formula; symmetry; case; functional; remark; result; measured
SnMgGe4O6; -; sheet; DFT-PBEsol; doubtful: the cell and its end members may not have kept one structure; energy of mixing from MgSn5O6 and MgGe5O6 as such sheets -0.997 meV/atom; -
ordered Ga0.2Al0.8P; I-4m2, tetragonal; -; BLYP+D3; doubtful; mean electron mass 0.36 electron masses; -
Hf2TiS6; P-3m1; In substituting for Hf, 25% In; DFT-HSE06; doubtful: the moment doesn't fit the electron count, so bands are partly filled on this k-mesh; "computed gap between filled and empty levels 0.000 eV; net spin moment of the cell 0.750 μB; largest spin moment on one atom 0.273 μB"; -
scandium sesquioxide; R-3, rhombohedral; -; MACE-MPA-0 (machine-learned potential); -; energy of formation -3.6 eV per atom; Sc2O3 (C-type (bcc), Ia-3): formation enthalpy -1909 kJ/mol (298.15 K)
(11-20)-oriented layered lithium cobalt dioxide surface; -; t_film = 4.3 Å; CHGNet 0.3.0+D3(BJ) (machine-learned potential); -; surface energy 1.3 J/m²; -
(001)-oriented ordered Ge0.5Si0.5O2 surface; P21, monoclinic; t_film = 14.3 Å; DFT-PBE; -; electron affinity 5.5 eV; -
(11-20)-oriented scandium orthoaluminate surface; R3m, rhombohedral; t_film = 9.6 Å; rigid-ion Morse (force field); -; surface energy 1.9 J/m²; -
ordered Mg0.25Zn0.75O; Pm-3m, cubic; -; DFT-PBE; -; lattice constant a 4.313 Å; -
Si6Sn5Ge; P31m; -; DFT-r2SCAN; -; bulk modulus 66 GPa; -
Zn15P2S13; P1; close pair; DFT-PBE; -; shortest distance between the two P atoms 3.827 Å; -
Ta-Mo compound TaMo4; R-3m, rhombohedral; (0001) face, t_film = 18.2 Å; DFT-PBE; doubtful: it includes the strain energy of another functional's geometry; surface energy 3.0 J/m²; -
BiFe2AlO6 (bismuth iron aluminum oxide); R3, rhombohedral; neutral interstitial lithium (Li_{i}), 40-atom supercell, elemental reference states; DFT-PBE; -; defect formation energy -1.6 eV; -
(010)-oriented yttrium orthotantalate surface; P21/c, monoclinic; t_film = 7.4 Å; DFT-PBEsol; -; surface energy 1.1 J/m²; -
ordered MoS1.5Se0.5; Pm, monoclinic; sheet, 2-layer; r²SCAN+D3(BJ); doubtful; electron affinity 4.9 eV; -
Zr2HfGeO8; Pm, monoclinic; niobium incorporated on the zirconium sublattice (Nb_{Zr}) (site 1 of 2), 1 out of 4; DFT-PBEsol; -; net spin moment of the cell 1 μB; -
(010)-oriented ordered NiGe0.5Si0.5 surface; P21/m, monoclinic; t_film = 6.8 Å; DFT-PBE; -; "mean distance to the nearest neighbour 2.286 Å; distance between the film's outermost nuclei 5.295 Å; shortest distance between two atoms 2.252 Å"; -
NaCl-type strontium monoxide; -; neutral strontium-site vacancy (V_{Sr}), 32-site supercell, μ_O at the O-rich limit; DFT-PBE; -; defect formation energy 1.8 eV; -
SnPtS2Se2; P2/m; sheet, 1 layer; optB86b-vdW; -; ionization potential 6.1 eV; -
TiIrO4; Cmmm; N substituting for O (next to 2 Ir and 1 Ti), 6.25% N; DFT-r2SCAN; -; density of states within about 0.4 eV of the Fermi level 0.339 states/eV per atom; -
(11-20)-oriented ordered ZnS0.5Se0.5 surface; P3m1, trigonal; t_film = 7.8 Å; DFT (LDA); -; ionization potential 6.3 eV; -
InGaPSb; P3m1; neutral Sb vacancy (site 1 of 3), 36-atom cell; DFT-PBE; -; "mean outward shift of the defect site's first shell of neighbours -0.400 Å; largest shift of a host atom 0.650 Å"; -
MgCd2O3 (magnesium cadmium oxide); P-3m1, trigonal; (10-10) face, t_film = 5.6 Å; DFT-PBEsol; -; surface energy 1.6 J/m²; -
(001)-oriented tin ditelluride surface; Pa-3, cubic; t_film = 7.5 Å; DFT-r2SCAN; -; electron affinity 3.7 eV; -
ordered AgPTe0.5S2.5; Cm, monoclinic; -; PET-OMat-S (machine-learned potential); -; elastic Debye temperature 161.5 K; -
TaCr4NbC6; Pmmm; -; DFT-PBEsol; doubtful: the cell and its end members may not have kept one structure; energy of mixing from Ta5NbC6 and Cr5NbC6 in the Pmmm structure 32.88 meV/atom; -
Cr-Au compound CrAu4; I4/m, tetragonal; -; DFT-PBEsol; -; net moment 0.8 μB per atom; -
argutite (germanium(IV) oxide); -; (100) face, t_film = 11.2 Å; DFT-PBE; -; electron affinity 6.5 eV; -
Ta5NbC3 (tantalum niobium carbide); P1, triclinic; -; DFT-PBEsol; -; density of states within about 0.4 eV of the Fermi level 0.316 states/eV per atom; -
AlIn2PAs2; Cm, monoclinic; -; rSCAN; doubtful: it includes the strain energy of another functional's geometry; energy of formation -0.5 eV per atom; -
(001)-oriented MnP-type platinum monosilicide surface; -; t_film = 11.9 Å; DFT-PBEsol; -; surface energy 1.7 J/m²; -
ordered Hg0.5Zn0.5S; P3m1, trigonal; -; DFT-r2SCAN; -; "lattice constant a 3.970 Å; lattice constant c 6.637 Å"; -
SnZnS2; -; In substituting for Sn in a sheet, 11.1% In; DFT-HSE06; -; "computed widest gap near the Fermi level 1.117 eV; computed gap between filled and empty levels 1.013 eV; net spin moment of the cell 1 μB; largest spin moment on one atom 0.261 μB"; -